First-principles data

With r²SCAN, with independent particles, we obtain for NiBiSe in P2_13 a film's extinction coefficient k at 193 nm of 1.99, a film's refractive index n at 193 nm of 1.57 and a thickness for an optical density of 3 at 193 nm of 54 nm.